Computed values

r2SCAN+rVV10 predicts that monoclinic Y5ScN6 [C2/m] has a calculated band gap of 0.50 eV. r2SCAN predicts that the (11-20) surface of rhombohedral ZnAlAsS [R3m] has a surface energy of 0.66 J/m². r2SCAN+rVV10 gives Ga8Bi7Sb [F-43m] a magnetic moment of 0.00 μB per atom. r2SCAN gives the (21-30) surface of WC-type molybdenum monocarbide a surface energy of 3.64 J/m². r2SCAN gives trigonal GaSiO3 [P-31m] a volume of 11.5 Å³ per atom. r2SCAN gives wurtzite ZnSe [P63mc] a density of 5.27 g/cm³, an energy above competing phases of -523 meV/atom and a cohesive energy of 2.85 eV/atom. Experiment gives it a density of 5.26 g/cm³ (wurtzite, 300 K). Experiment gives ZnSe (F-43m) a cohesive energy of 125 kcal/mol. r2SCAN predicts that tetragonal BiSc2O2 [I4/mmm] has a shear modulus of 36 GPa and a Young's modulus of 94 GPa. r2SCAN gives orthorhombic W3MnB3 [Cmcm] a shear modulus of 194 GPa and a Young's modulus of 482 GPa.